DFT results

DFT-PBEsol predicts that the band of the N-H stretch of weakly hydrogen-bonded NH bonded to two Si (3 modes per cell) at the reacting site before the step N-H* + HfI4 → N-HfI3* + HI on β-Si3N4(0001) (NH2: 6.0 nm⁻², NH: 6.0 nm⁻²) (cell covering 1.5 square nanometres) (remark: not checked against measurements) has an infrared intensity I_⊥ (per cell, field perpendicular to the surface plane) of 56 km/mol.
rev-vdW-DF2 predicts that the band of the O-H stretch of hydrogen-bonded OH bonded to Mo (one mode per cell) at the reacting site before the step O-MoCl3(OH)* + H2O → O-MoCl2(OH)2* + HCl (earlier: MoCl5 binds at O-H and loses Cl as HCl, then H2O replaces the grafted group's Cl with OH, releasing HCl) on α-cristobalite SiO2(101) with 4.9 single silanols per nm² (1.6 nm² cell) (remark: not checked against measurements) has an infrared intensity I_⊥ (per cell, field perpendicular to the surface plane) of 160 km/mol.
rev-vdW-DF2 gives the band of the symmetric C-H stretch of CH3 bonded to C (the lower in wavenumber of 2 such; one mode per cell) at the reacting site after the step ZnEt2 → ZnEt* + Et* on Rh(111) (clean) (cell covering 1.0 square nanometres) (remark: not checked against measurements; the product may have lower forms) an infrared intensity I_⊥ (per cell, field perpendicular to the surface plane) of 0.0 km/mol.
rev-vdW-DF2 gives the band of the O-H stretch of hydrogen-bonded OH bonded to two Al (the lower in wavenumber of 2 such; one mode per cell) at the reacting site before the step O-H* + O-HfCl3* → (O)2HfCl2* + HCl (earlier: HfCl4 binds at O-H and loses Cl as HCl) on hydroxylated α-Al2O3(0001), with 15.3 bridging OH per nm² (1.4 nm² cell) (remark: not checked against measurements) an infrared intensity I_⊥ (per cell, field perpendicular to the surface plane) of 8.1 km/mol.
DFT-PBEsol predicts that the band of the antisymmetric C-H stretch of CH3 bonded to O (4 modes per cell) at the reacting site after the step Si-H* + SiPh(OMe)3 → Si-SiPh(OMe)2* + MeOH on Si(100)-(2×1) with the dangling bond of each dimer atom saturated by H (cell covering 1.2 square nanometres) (remark: not checked against measurements; the product may have lower forms) has an infrared intensity I_⊥ (per cell, field perpendicular to the surface plane) of 4.8 km/mol.
rev-vdW-DF2 gives the band of the in-plane vibration of H bonded to three Ru (the lower in wavenumber of 2 such; one mode per cell) at the reacting site after the step Pt(MeCp)Me3 → C9H15Pt* + H* (Pt(MeCp)Me3 dissociates at a C-H bond of the ring's methyl) on Ru(0001)-(2×2)-O (hcp hollow, 1/4 ML) (cell covering 1.0 square nanometres) (remark: not checked against measurements; the product may have lower forms) an infrared intensity I_⊥ (per cell, field perpendicular to the surface plane) of 0.1 km/mol.
rev-vdW-DF2 gives the band of the rock of CH2 bonded to C and Ir (mixed with the skeletal bend at C bonded to three C and Ru; one mode per cell) at the reacting site after the step Ru(EtCp)2 → C14H17Ru* + H* (Ru(EtCp)2 dissociates at a C-H bond of an ethyl's CH3) on Ir(111) with fcc-site O at one-quarter-monolayer coverage in a (2×2) arrangement (cell covering 1.0 square nanometres) (remark: not checked against measurements; the product may have lower forms) an infrared intensity I_⊥ (per cell, field perpendicular to the surface plane) of 0.1 km/mol.
rev-vdW-DF2 predicts that the band of the antisymmetric C-H stretch of CH3 bonded to Al (4 modes per cell) at the reacting site before the step AlMe2* → AlMe* + Me* (earlier: AlMe3 monomer dissociates at its bond to Me) on bare surface of amorphous InGaZnO4 (cell covering 1.2 square nanometres) (remark: not checked against measurements; one small patch, and a learned potential made the glass) has an infrared intensity I_⊥ (per cell, field perpendicular to the surface plane) of 12 km/mol.